DFT results

compound; case; method; remark; result
coincidence interface of Si-terminated CoSi2(111) with β-Si3N4(0001); periodic interface cell with 4:1 surface cells, 0° between the lattices, Si3N4 strain -1.2% × -1.2%; DFT (r2SCAN); an idealized interface; "nearest-neighbor Co-N distance across the interface 2.93 Å; nearest-neighbor Co-Si distance across the interface 2.30 Å; nearest-neighbor Si-N distance across the interface 1.77 Å; shortest Si-Si distance across the interface 2.60 Å"
coincidence interface of B20 CoSi(001) with Ta-terminated WC-type TaN(0001); periodic interface cell with 8:21 surface cells, 0° between the lattices, TaN strain -0.5% × -1.5%; DFT (r2SCAN); "an idealized interface; the interface was relaxed in a higher electronic state"; "nearest-neighbor Co-N distance across the interface 3.55 Å; nearest-neighbor Co-Ta distance across the interface 2.39 Å; nearest-neighbor Si-N distance across the interface 3.57 Å; nearest-neighbor Si-Ta distance across the interface 2.43 Å"